{"compound": "pristine Cu(111)", "system": "surface Cu atom (bonded to 9 Cu, and to O of the adsorbate; 0.1 Å above the adsorbate-free surface's top heavy atom) beside intact adsorbed benzaldehyde, surface coverage 1.14 nm⁻²", "method": "r²SCAN ΔSCF on r²SCAN+rVV10 geometries", "remark": "its lab check passed, but had no case like this", "Cu 2p3/2 binding energy (referenced to the Fermi level, calibrated to one measured line) [eV]": 932.52, "ΔBE(Cu 2p3/2) vs. the substrate peak [eV]": -0.28, "initial-state Cu 2p3/2 chemical shift referenced to the substrate signal [eV]": -0.17, "Cu 2p3/2 XPS shift due to final-state effects, measured from the substrate's own peak [eV]": -0.11}